DFT results

According to rev-vdW-DF2, ZnSnSe2 (P3m1) has a softest optical mode frequency at q = 0 (negative if unstable) of 20.19 cm⁻¹.
According to PBEsol, Co8W2MoTa (P3m1) has a softest optical mode frequency at q = 0 (negative if unstable) of 63.30 cm⁻¹.
At the EAM (force field) level, PtCoFe10 (P-1) shows a softest optical mode frequency at q = 0 (negative if unstable) of 105.7 cm⁻¹.
According to MACE-MPA-0 (machine-learned potential), FeBiO4 (I41/a) (remark: doubtful: this method may have relaxed the cell to another structure than the given one) has a softest optical mode frequency at q = 0 (negative if unstable) of 44.46 cm⁻¹.